1. a-InGaZnO (In:Ga:Zn = 2:1:2), In atom (bonded to 4 O; 3.36 Å from the defect) at interstitial H (charge -1; as a hydroxyl; nearest metals Zn at 2.5 Å, In at 2.8 Å, In at 3.0 Å, In at 3.1 Å and Zn at 3.2 Å): r2SCAN (remark: not checked against measurements; a learned potential made the glass; metals trap two of the electrons, and in HSE06 such forms are almost never as stable as charge +1; without the cell's charged background, about 0.2 eV higher per unit of positive charge; with the core hole its sign may differ) initial-state ΔBE(In 1s) vs. the In mean in the defect-free film -0.24 eV, initial-state In 1s core-level shift (CLS) from the same atom's binding energy in the pristine structure 0.08 eV
2. amorphous In2O3 (a-In2O3), In atom (bonded to 5 O and 1 H; to 6 O without the defect; 2.20 Å from the defect) at interstitial H (charge -1; as H on metal; nearest metals In at 2.1 Å, In at 2.2 Å, In at 2.4 Å, In at 2.5 Å and In at 3.2 Å): r2SCAN (remark: not checked against measurements; a learned potential made the glass; usually not the lowest form at this charge; includes a lasting rearrangement of the glass; without the cell's charged background, about 0.2 eV higher per unit of positive charge; with the core hole its sign may differ) initial-state ΔBE(In 1s) vs. the In mean in the defect-free film 0.15 eV, initial-state In 1s core-level shift (CLS) from the same atom's binding energy in the pristine structure 0.13 eV
3. a-InGaZnO (In:Ga:Zn = 3:2:1), In atom (bonded to 6 O; to 5 O without the defect; 2.54 Å from the defect) at an O vacancy (charge +2; the missing O was bonded to 2 In and 1 Ga; nearest metals Ga at 2.3 Å, In at 2.5 Å, In at 2.6 Å, Zn at 2.9 Å and In at 3.1 Å): r2SCAN (remark: not checked against measurements; a learned potential made the glass; without the cell's charged background, about 0.2 eV higher per unit of positive charge; with the core hole its sign may differ) initial-state ΔBE(In 1s) vs. the In mean in the defect-free film 0.19 eV, initial-state In 1s core-level shift (CLS) from the same atom's binding energy in the pristine structure -0.40 eV
4. amorphous InZnO_x (In/Zn = 5/1), In atom (bonded to 5 O and 1 H; to 5 O without the defect; 2.40 Å from the defect) at an O vacancy holding one H (charge +1; as H on metal; the missing O was bonded to 4 In; nearest metals In at 2.1 Å, In at 2.2 Å, In at 2.2 Å, In at 2.4 Å and In at 3.8 Å): r2SCAN (remark: not checked against measurements; a learned potential made the glass; includes a lasting rearrangement of the glass; without the cell's charged background, about 0.2 eV higher per unit of positive charge; with the core hole its sign may differ) initial-state ΔBE(In 1s) vs. the In mean in the defect-free film 0.22 eV, initial-state In 1s core-level shift (CLS) from the same atom's binding energy in the pristine structure 0.19 eV
5. amorphous InZnO_x (In/Zn = 1/3), In atom (bonded to 6 O; 3.90 Å from the defect) at an O vacancy (charge +2; the missing O was bonded to 1 In and 4 Zn; nearest metals Zn at 2.0 Å, Zn at 2.1 Å, Zn at 2.3 Å, In at 2.4 Å and Zn at 3.0 Å): r2SCAN (remark: not checked against measurements; a learned potential made the glass; includes a lasting rearrangement of the glass; without the cell's charged background, about 0.2 eV higher per unit of positive charge; with the core hole its sign may differ) initial-state ΔBE(In 1s) vs. the In mean in the defect-free film -0.06 eV, initial-state In 1s core-level shift (CLS) from the same atom's binding energy in the pristine structure 0.16 eV
6. a-InGaZnO (In:Ga:Zn = 2:1:1), In atom (bonded to 5 O; 3.21 Å from the defect) at an O vacancy holding one H (charge -1; as H on metal; the missing O was bonded to 1 In, 2 Ga and 1 Zn; nearest metals Ga at 1.6 Å, Ga at 1.6 Å, Zn at 2.1 Å, In at 2.1 Å and In at 3.7 Å): r2SCAN (remark: not checked against measurements; a learned potential made the glass; it may ionize in a larger cell; metals trap two of the electrons, and in HSE06 such forms are almost never as stable as charge +1; without the cell's charged background, about 0.2 eV higher per unit of positive charge; with the core hole its sign may differ) initial-state ΔBE(In 1s) vs. the In mean in the defect-free film 0.23 eV, initial-state In 1s core-level shift (CLS) from the same atom's binding energy in the pristine structure -0.20 eV
7. a-InGaZnO (In:Ga:Zn = 3:1:1), In atom (bonded to 5 O; to 6 O without the defect; 2.87 Å from the defect) at interstitial H (charge -1; as a hydroxyl; nearest metals Zn at 2.4 Å, Zn at 2.7 Å, In at 2.7 Å, In at 2.9 Å and In at 2.9 Å): r2SCAN (remark: not checked against measurements; a learned potential made the glass; metals trap two of the electrons, and in HSE06 such forms are almost never as stable as charge +1; includes a lasting rearrangement of the glass; without the cell's charged background, about 0.2 eV higher per unit of positive charge; with the core hole its sign may differ) initial-state ΔBE(In 1s) vs. the In mean in the defect-free film 0.47 eV, initial-state In 1s core-level shift (CLS) from the same atom's binding energy in the pristine structure 0.30 eV
8. amorphous In-Ga oxide (In:Ga = 2:1), In atom (bonded to 5 O; 3.82 Å from the defect) at interstitial H (charge +1; as a hydroxyl; nearest metals Ga at 2.6 Å, In at 2.7 Å, In at 2.8 Å, In at 2.8 Å and Ga at 3.1 Å): r2SCAN (remark: not checked against measurements; a learned potential made the glass; without the cell's charged background, about 0.2 eV higher per unit of positive charge; with the core hole its sign may differ) initial-state ΔBE(In 1s) vs. the In mean in the defect-free film 0.59 eV, initial-state In 1s core-level shift (CLS) from the same atom's binding energy in the pristine structure 0.07 eV
9. a-InGaZnO (In:Ga:Zn = 2:1:3), In atom (bonded to 5 O; 2.88 Å from the defect) at interstitial H (charge +1; as a hydroxyl; nearest metals Zn at 2.3 Å, Ga at 2.5 Å, Ga at 2.6 Å, In at 2.6 Å and In at 2.9 Å): r2SCAN (remark: not checked against measurements; a learned potential made the glass; without the cell's charged background, about 0.2 eV higher per unit of positive charge; with the core hole its sign may differ) initial-state ΔBE(In 1s) vs. the In mean in the defect-free film 0.06 eV, initial-state In 1s core-level shift (CLS) from the same atom's binding energy in the pristine structure 0.09 eV
10. amorphous InZnO_x (In/Zn = 2/1), In atom (bonded to 5 O; 3.60 Å from the defect) at an O vacancy with one H 2.7 Å away (charge -1; as H on metal; the missing O was bonded to 3 In and 1 Zn; the metals nearest to the vacant site are In at 1.5 Å, In at 2.1 Å, Zn at 2.2 Å, In at 2.4 Å and In at 3.7 Å): r2SCAN (remark: not checked against measurements; a learned potential made the glass; it may ionize in a larger cell; metals trap two of the electrons, and in HSE06 such forms are almost never as stable as charge +1; without the cell's charged background, about 0.2 eV higher per unit of positive charge; with the core hole its sign may differ) initial-state ΔBE(In 1s) vs. the In mean in the defect-free film 0.26 eV, initial-state In 1s core-level shift (CLS) from the same atom's binding energy in the pristine structure 0.02 eV
11. a-InGaZnO (In:Ga:Zn = 4:1:1), In atom (bonded to 6 O; 3.26 Å from the defect) at interstitial H (charge -1; as a hydroxyl; nearest metals Ga at 2.4 Å, In at 2.7 Å, In at 2.7 Å, In at 2.9 Å and In at 3.1 Å): r2SCAN (remark: not checked against measurements; a learned potential made the glass; metals trap two of the electrons, and in HSE06 such forms are almost never as stable as charge +1; includes a lasting rearrangement of the glass; without the cell's charged background, about 0.2 eV higher per unit of positive charge; with the core hole its sign may differ) initial-state ΔBE(In 1s) vs. the In mean in the defect-free film 0.06 eV, initial-state In 1s core-level shift (CLS) from the same atom's binding energy in the pristine structure 0.20 eV
12. a-InGaZnO (In:Ga:Zn = 1:4:1), In atom (bonded to 5 O; to 6 O without the defect; 3.43 Å from the defect) at interstitial H (charge -1; as H on metal; nearest metals Zn at 1.7 Å, In at 1.8 Å, Ga at 2.8 Å, Ga at 2.9 Å and Ga at 3.4 Å): r2SCAN (remark: not checked against measurements; a learned potential made the glass; usually not the lowest form at this charge; without the cell's charged background, about 0.2 eV higher per unit of positive charge; with the core hole its sign may differ) initial-state ΔBE(In 1s) vs. the In mean in the defect-free film 0.08 eV, initial-state In 1s core-level shift (CLS) from the same atom's binding energy in the pristine structure 0.24 eV
13. amorphous In-Zn oxide (In:Zn = 1:5), In atom (bonded to 6 O; 3.84 Å from the defect) at an O vacancy holding two H (charge 0; as two H on metals; the missing O was bonded to 2 In and 2 Zn; nearest metals Zn at 2.1 Å, Zn at 2.1 Å, In at 2.2 Å, In at 2.8 Å and Zn at 3.2 Å): r2SCAN (remark: not checked against measurements; a learned potential made the glass; with the core hole its sign may differ) initial-state ΔBE(In 1s) vs. the In mean in the defect-free film -0.51 eV, initial-state In 1s core-level shift (CLS) from the same atom's binding energy in the pristine structure -0.17 eV
14. amorphous InGaO_x (In/Ga = 3/1), In atom (bonded to 5 O and 1 H; to 6 O without the defect; 2.04 Å from the defect) at interstitial H (charge -1; as H on metal; nearest metals In at 1.8 Å, In at 2.0 Å, Ga at 2.9 Å, In at 3.1 Å and In at 3.3 Å): r2SCAN (remark: not checked against measurements; a learned potential made the glass; usually not the lowest form at this charge; without the cell's charged background, about 0.2 eV higher per unit of positive charge; with the core hole its sign may differ) initial-state ΔBE(In 1s) vs. the In mean in the defect-free film 0.03 eV, initial-state In 1s core-level shift (CLS) from the same atom's binding energy in the pristine structure 0.02 eV
15. a-InGaZnO (In:Ga:Zn = 1:2:1), In atom (with a share of the trapped electrons; neighbours O at 2.14, 2.20, 2.25, 2.26 and 2.27 Å; nearest metal Ga at 2.81 Å; 2.0 Å from the defect) at an O vacancy with one H 3.9 Å away (charge -1; as H on metal; the missing O was bonded to 1 In, 2 Ga and 1 Zn; the metals nearest to the vacant site are Ga at 1.8 Å, In at 2.0 Å, In at 2.2 Å, Zn at 2.5 Å and In at 3.2 Å): r2SCAN (remark: not checked against measurements; a learned potential made the glass; the structure isn't a minimum in HSE06; metals trap two of the electrons, and in HSE06 such forms are almost never as stable as charge +1; without the cell's charged background, about 0.2 eV higher per unit of positive charge; with the core hole its sign may differ) initial-state ΔBE(In 1s) vs. the In mean in the defect-free film -0.04 eV, initial-state In 1s core-level shift (CLS) from the same atom's binding energy in the pristine structure 0.22 eV
16. a-InGaZnO (In:Ga:Zn = 5:1:3), In atom (bonded to 6 O; 3.39 Å from the defect) at an O vacancy (charge +2; the missing O was bonded to 2 In and 2 Zn; nearest metals In at 2.1 Å, Zn at 2.2 Å, In at 2.6 Å, Zn at 2.8 Å and In at 3.4 Å): r2SCAN (remark: not checked against measurements; a learned potential made the glass; without the cell's charged background, about 0.2 eV higher per unit of positive charge; with the core hole its sign may differ) initial-state ΔBE(In 1s) vs. the In mean in the defect-free film 0.05 eV, initial-state In 1s core-level shift (CLS) from the same atom's binding energy in the pristine structure -0.19 eV